Calculated properties

Calculations on the etch step (*O)2SiF2 + CF3(g) → (*O)SiF2• + *OCF3 (CF3• breaking the Si-O back bond, from the O side; once the site has reacted with 1 HF) on amorphous SiO2 film surface carrying 4.1 fluorine atoms per nm² (initial Si site coordination: 2 F at 1.56/1.57 Å + 2 O at 1.60/1.60 Å, A_cell = 1.45 nm²) with ωB97M-V//r2SCAN+rVV10 (remark: not checked against measurements; a structure isn't fully relaxed; one patch of a glass that a learned potential made; one site of one small amorphous model; the surface is metastable, as it has a lower form) yield an adsorption energy before reaction (negative if bound) of -0.31 eV and a reaction energy (from the separated reactants to the product) of 0.98 eV. With DFT-HSE06, we obtain for Al on Si's site with added H near the interface of nitrided SiO2 on the polar faces of 4H-SiC (d = 0.5 Å into 4H-SiC, interface 1, 4H-SiC (0001) (Si face)/nitrided SiO2) (remark: one site in one model) a net spin moment (charge state -1) of 1 μB and a largest Hirshfeld spin of one atom, on C (charge state -1) of 0.61 μB. With r2SCAN+rVV10, we obtain for the etch reaction MgO(s) + 2 HCl(g) + 2 CH3CN(g) → MgCl2(CH3CN)2(g) + H2O(g) of solid MgO (space group Fm-3m) an overall reaction energy per atom removed of -0.47 eV. Calculations on the reaction Si-H + HCl → Si-Cl + H2 of one molecule with one Si-H bond in amorphous Si:H at 10 at.% H concentration (cell composition H12Si108) (at one 1.49 Å bond picked for a low transition state, with the attacked Si bonded to H at 1.49, Si at 2.34, Si at 2.36 and Si at 2.37 Å, and the leaving H to 1 Si, in the product) with r2SCAN+rVV10 (remark: a learned potential made the glass) yield a distance from the attacked Si to the molecule's Cl of 2.14 Å. With HSE06 ΔSCF on r2SCAN+rVV10 geometries, we obtain for a C atom (in CH3; bonded to 3 H, and to Zn of the surface) of reacted InMe3 (split into C2H6In (on F and O) and CH3 (on Zn)) on fluorinated w-ZnO(10-10), 11.9 F nm⁻² (adsorbate coverage of 0.75 per nm²) (remark: not checked against measurements; the surface is metastable, as it has a lower form; other products may be lower) a core-level C 1s binding-energy shift (relative to C bonded to 3 H and In in gaseous InMe3) of 0.58 eV. With rev-vdW-DF2, we obtain for *TiI4 + *SiI3 → *TiI3 + *SiI4 on the mixed Si/Ti-terminated Ti5Si3(0001) surface (remark: this method puts whole depositions too far uphill; the program warned about an electronic state) a reaction energy (each species adsorbed separately) of 1.35 eV. Calculations on a P–P defect pair (P_{Si}–P_{Ge}) in zinc blende SiGe (space group F-43m) (an ordered alloy, charge +1, spin 1/2, about C3v symmetry, nucleus: P with 3 Si at 2.30 Å, part of the defect, 2.68 Å from the atom with the most spin) with DD-PBE0 on HSE06 geometries (remark: the isotropic part lacks core polarization) yield an isotropic ³¹P hyperfine coupling a of 778 MHz and an axial ³¹P hyperfine coupling b (A∥ = a + 2b) of 83.2 MHz. With HSE06 ΔSCF on r2SCAN+rVV10 geometries, we obtain for a C atom (in CH3; bonded to 3 H, and to In of the surface) of the adsorbed product of the step AlMe3 → AlMe2* + Me* on bare InP(110) (coverage 0.68 per nm²) (remark: its lab check passed, but had no case like this; the product may have lower forms) a core-level C 1s binding energy (from the vacuum level of the adsorbate-free surface, calibrated to one measured line) of 287.83 eV. With DFT-HSE06, we obtain for Tc substituting for Zr (Tc_{Zr}) in m-ZrO2 (charge +2, spin 1/2, about C1 symmetry, nucleus: O with 1 Tc at 1.86 Å and 2 Zr at 2.26 to 2.29 Å, 1.86 Å from the atom with the most spin) a principal ¹⁷O hyperfine value (smallest in size) of 7.53 MHz, a principal ¹⁷O hyperfine value (middle in size) of 12.0 MHz, a principal ¹⁷O hyperfine value (largest in size) of -30.6 MHz and a core-polarization part of the isotropic ¹⁷O hyperfine coupling of 7.23 MHz. With optB88-vdW//rev-vdW-DF2, we obtain for the reaction MoCp(CO)2(NO)* + O* → Mo(cyclo[CCHCHCHCH])(CO)2(NO)* + OH* on Mo(321) precovered with 10.8 O per nm² (1.67 nm² cell) (remark: the same calculation in rev-vdW-DF2 missed its lab check on clean surfaces' barriers) an activation barrier from the separately adsorbed reactants of 2.85 eV. With PBEsol ΔSCF on r2SCAN+rVV10 geometries, we obtain for a surface Ni atom (bonded to 4 Si, and to Cl of the adsorbate; 0.1 Å above the adsorbate-free surface's top heavy atom) beside intact adsorbed WCl5 on NiSi(010) (clean surface, Pnma indexing, b = shortest axis) (adsorbate coverage of 0.89 per nm²) (remark: its lab check passed, but had no case like this; the thin slab distorts; the surface is metastable, as it has a lower form; its calibration, in a metal, may not carry over; at best metastable, as a reacted form is lower) a core-level Ni 2p3/2 binding energy (from the Fermi level, calibrated to one measured line) of 852.81 eV. With PBEsol on r2SCAN geometries, we obtain for vanadium at an interstitial site in WN (space group Pm-3m) a magnetic moment of V of 0 μB. With HSE06 (partly with r2SCAN force constants) + T-matrix and Boltzmann transport, we obtain for P substituting for O (P_{O}) in tetragonal rutile SnO2 (charge state +3, off-site P (interstitial–vacancy-like), free-carrier scattering neglected, directionally averaged) (remark: the same calculation in r2SCAN missed its lab check on dopants that give free carriers; the defect's scattering is probably a little low) a lattice thermal conductivity at 300 K (1e17 defects/cm³) of 47.6 W/(m K), a lattice thermal conductivity at 300 K (1e18 defects/cm³) of 46.7 W/(m K), a lattice thermal conductivity at 300 K (1e19 defects/cm³) of 39.8 W/(m K), a lattice thermal conductivity at 300 K (1e20 defects/cm³) of 21.0 W/(m K) and a lattice thermal conductivity at 300 K (1e21 defects/cm³) of 7.24 W/(m K). Calculations on gaseous Mo(iPrCp) (name: (isopropylcyclopentadienyl)molybdenum) with B2GP-PLYP-D3(BJ)//ωB97X-D3(BJ) (remark: this method's mean absolute error is over its lab check's limit) yield an adiabatic electron affinity of 0.95 eV. With r2SCAN ΔSCF on r2SCAN+rVV10 geometries, we obtain for a surface Al atom (bonded to 6 Al, and to N of the adsorbate; 0.5 Å above the adsorbate-free surface's top heavy atom) beside intact adsorbed SiH3(NMe2) on pristine Al(111) (adsorbate coverage of 0.91 per nm²) (remark: its lab check passed, but had no case like this) a core-level Al 2p3/2 binding energy (from the Fermi level, calibrated to one measured line) of 73.10 eV, a core-level Al 2p3/2 binding-energy shift (relative to the substrate's own line) of 0.45 eV, an initial-state part of the Al 2p3/2 shift (relative to the substrate's own line) of 0.51 eV and a final-state (screening) part of the Al 2p3/2 shift (relative to the substrate's own line) of -0.06 eV. Calculations on an extra Ir atom in amorphous WO3 (Fermi level at mid-gap) with DD-PBE0 on r2SCAN geometries (remark: not checked against measurements; a learned potential made the glass) yield a most stable charge state of 3 e. With r2SCAN with HSE06 band edges, we obtain for Cr at an interstitial site (Cr_{i}) in trigonal YOF (remark: a lower state may be missing; less sure for a partly filled d or f shell; an unsure finite-size correction; the carriers may be the host's own; a charge may not be stable; the host's gap may be too narrow) a transition level above valence band (+4/+3) of 0.56 eV and a transition level below conduction band (+4/+3) of 6.08 eV. With ωB97M-V/SMD//B3LYP-D4, we obtain for the hydrolytic transition state of the W-O bond of cluster WO2(OH)-OWO2OH (WO3 model) in water (1 further explicit water, in pure water, hydrolysis; at this point: W-O breaks) a W-O Wiberg bond order (bond to the leaving group) of 0.10, an intrinsic atomic orbital charge on the central W of 2.13 e and an intrinsic atomic orbital charge on the leaving O of -0.75 e. With LAK on r2SCAN geometries, we obtain for an O vacancy holding one H (charge 0; with one electron trapped on metals) in amorphous InGaZnO_x (In/Ga/Zn molar ratio 4/2/3) (remark: not checked against measurements; a learned potential made the glass; such forms are almost never the stable ones; most sites may ionize in a larger cell; some sites have a separate and much higher structure than the next lower charge's) a standard deviation of the whole ESR pattern from In, Ga and H hyperfine splittings (mean over 12 sites) of 312.5 mT, a standard deviation of the whole ESR pattern from In, Ga and H hyperfine splittings (lowest of 12 sites) of 31.6 mT, a standard deviation of the whole ESR pattern from In, Ga and H hyperfine splittings (highest of 12 sites) of 722.1 mT and a scatter (1σ) of the standard deviation of the whole ESR pattern from In, Ga and H hyperfine splittings (over 12 sites) of 215.6 mT. Calculations on Mn-for-Si substitution at the Σ3 (112)[1-10] STGB of fluorite-structured CoSi2 (solute coverage of 0.96 nm⁻²) with DFT (LDA) yield a magnetic moment of the Mn solute of 2.45 μB. With PBEsol on HSE06 geometries, we obtain for Au substituting for Ga (Au_{Ga}) in zinc blende GaAs (charge +1, spin 3/2, about C3v symmetry, nucleus: As with 4 Ga at 2.45 to 2.46 Å, 6.21 Å from the atom with the most spin, mean of 3 alike) (remark: the ground state is unsure; not a gapped ground state in this method; the isotropic part lacks core polarization; in a test radical the isotropic part was over 25% off the all-electron value) an isotropic ⁷⁵As hyperfine coupling a of 12.2 MHz and an axial ⁷⁵As hyperfine coupling b (A∥ = a + 2b) of 4.07 MHz. Calculations on a Zn atom (with a share of the trapped electrons; neighbours O at 2.02, 2.02 and 2.04 Å; nearest metal In at 2.75 Å; 1.69 Å from the defect) at an O vacancy (charge 0; the missing O was bonded to 3 In and 1 Zn; nearest metals Zn at 1.7 Å, In at 2.0 Å, In at 2.2 Å, In at 2.8 Å and Zn at 3.0 Å) in amorphous In-Ga-Zn oxide (In:Ga:Zn = 5:1:3) with LAK on r2SCAN geometries (remark: such values missed their lab check; a learned potential made the glass; it may ionize in a larger cell) yield a quadrupole coupling C_Q of ⁶⁷Zn of 12.0 MHz and a field-gradient asymmetry η of 0.72. Calculations on gaseous RuO2Cl2 (name: dichlorodioxoruthenium) with binary-encounter-Bethe (BEB) theory on Hartree-Fock orbitals with an ωB97M-V threshold (remark: not checked against measurements; its ionization threshold is unsure) yield a total electron-impact ionization cross section at 12 eV of 0.122 Å², a total electron-impact ionization cross section at 15 eV of 0.887 Å² and a total electron-impact ionization cross section at 20 eV of 3.24 Å². Calculations on a bilayer of H-MoSeTe (Se-Mo-Te from the bottom) in AbA CbC stacking (stacking written from the bottom layer up, anion sites capitalized) with r2SCAN+rVV10 (remark: not checked against measurements) yield a valence band maximum relative to the vacuum above (at K) of -4.354 eV, a share of the valence band maximum on layer 1 from the bottom of 99 %, a share of the valence band maximum on layer 2 from the bottom of 1 %, a conduction band minimum relative to the vacuum above (at K) of -3.578 eV, a share of the conduction band minimum on layer 1 from the bottom of 0.00 % and a share of the conduction band minimum on layer 2 from the bottom of 100 %. With PBE0-D3(BJ)/SMD//B3LYP-D4, we obtain for the reaction in which H2O2 in water oxidizes the silicon–germanium bond of the SiGe model cluster Si(OH)F2-GeH3 (stepwise oxidation mechanism, 3 additional explicit waters, etchant concentration 1 mol/L) (remark: this method missed its lab check; the change with temperature is unreliable; ωB97M-V's barriers for Ge and SiGe are far above those from measured etch rates) a log10 of the Eyring rate per bond in s⁻¹ (80 °C, 1 mol/L of etchant) of 3.1. Calculations on the etch step (*Ge)2(*GeH)Ge(SH) + HF(g) + HF(g) → (*Ge)(*GeH)GeF(SH) + *GeH + HF(g) (HF breaking the Ge-Ge back bond, with a second HF as the proton's relay) on Ge(100)-(2×1) with one SH and one H on each dimer, all SH on the same side of the dimer row (site Ge, bonds at the start: S 2.26 Å, Ge 2.45 Å, Ge 2.46 Å, Ge 2.50 Å, 1.28 nm² cell) with r2SCAN+rVV10 yield a length of the new Ge-F bond in the product of 1.77 Å and a length of the new Ge-H bond in the product of 1.53 Å. Calculations on an O atom (bonded to 3 In and 1 Zn; 3.85 Å from the defect) at an O vacancy holding one H (charge -1; as H on metal; the missing O was bonded to 4 In; nearest metals In at 1.9 Å, In at 2.1 Å, In at 2.4 Å, In at 2.9 Å and Ga at 3.5 Å) in amorphous In-Ga-Zn oxide (In:Ga:Zn = 3:2:1) with DFT-r2SCAN (remark: such values missed their lab check; a learned potential made the glass; it may ionize in a larger cell; metals trap two of the electrons, and in HSE06 such forms are almost never as stable as charge +1) yield a quadrupole coupling C_Q of ¹⁷O of 3.37 MHz and a field-gradient asymmetry η of 0.38. Calculations on gaseous Cu(acac)(NMe3)⁺ (doublet, cation of: (acetylacetonato)(trimethylamine)copper) with ωB97X-D3(BJ) yield a Hirshfeld charge on the Cu atom of 0.70 e, a Hirshfeld charge on the acetylacetonato ligand of -0.06 e, a Hirshfeld charge on the trimethylamine ligand of 0.36 e, a Hirshfeld spin population on the Cu atom of 0.66, a Hirshfeld spin population on the acetylacetonato ligand of 0.28 and a Hirshfeld spin population on the trimethylamine ligand of 0.06. Calculations on an ordered monolayer of the alcohol C12H26O (R-OH → RO* + ½ H2, R = dodecyl) on pristine Ir(111) (coverage 5.24 molecules nm⁻², 1 per surface cell) with rev-vdW-DF2 (remark: not checked against measurements) yield a work function of the uncoated surface of 5.79 eV. With r2SCAN+rVV10, we obtain for one HCl molecule in amorphous Si36F8O68 representing fluorosilicate glass (SiOF) with 7 at.% F (at one cell's bottleneck, in a ring of 10 Si and 10 O atoms, centred 1.74 Å from the nearest atom of the undisturbed glass, closest contact H to O 1.82 Å, at the transition state) (remark: the glass is a bond-switching model) a Bader charge of the molecule of 0.01 e, a bond length in the molecule of 1.290 Å, a largest displacement of an atom of the glass of 1.01 Å and a strain energy of the glass of 0.68 eV. With HSE06-D3(BJ)//r2SCAN+rVV10, we obtain for the ligand transfer F* + AlCl(CH3)2 → CH3* + AlFCl(CH3), which hands CH3 to a top Al atom (originally bonded to 3 O and 3 F; already with 1 CH3 in place of as many F) on fluorinated α-Al2O3(0001), with 15.3 F per nm² (1.37 nm² cell) (remark: not checked against measurements; a surface atom is also pulled from its site; other bonds change too; the product has a lower form) a reaction energy (from the separated reactants to the separated products) of 1.83 eV and a desorption energy of the gaseous product of 1.43 eV. With ωB97M-V//ωB97X-D3(BJ), we obtain for gaseous W(CO)5(SMe2) (name: pentacarbonyl(dimethyl sulfide)tungsten) a W 5d share of the orbital emptied by vertical ionization of 61 %, a O 2p share of the orbital emptied by vertical ionization of 19 %, a C 2p share of the orbital emptied by vertical ionization of 14 % and a root-mean-square radius of the orbital emptied by vertical ionization of 2.0 Å.